DFT results

Compound & Space group & Case & Theory & Remark & Result \\
\hline
WO3 & P21/c & Au on W's site & DD-RSH-CAM & this charge state isn't settled & shortest Au–O bond length, q = +1 1.92 Å; Au displacement from the ideal lattice site, charge state +1 0.69 Å; shortest Au–O bond length, q = 0 1.90 Å; Au displacement from the ideal lattice site, charge state 0 0.70 Å; shortest Au–O bond length, q = -3 1.93 Å; Au displacement from the ideal lattice site, charge state -3 0.31 Å \\
ordered Hf₀.₅Zr₀.₅O₂ & P2₁ & Au-for-Hf substitution, alloy with an ordered atomic arrangement & HSE06 & - & shortest Au–O bond length, q = -2 2.07 Å; Au displacement from the ideal lattice site, charge state -2 0.27 Å; shortest Au–O bond length, q = -3 1.98 Å; Au displacement from the ideal lattice site, charge state -3 1.07 Å \\
rhombohedral LaAlO3 & R-3c & Au on La's site & r2SCAN & - & shortest Au–O bond length, q = -3 2.74 Å; Au displacement from the ideal lattice site, charge state -3 0.01 Å; shortest Au–O bond length, q = -4 2.81 Å; Au displacement from the ideal lattice site, charge state -4 0.01 Å \\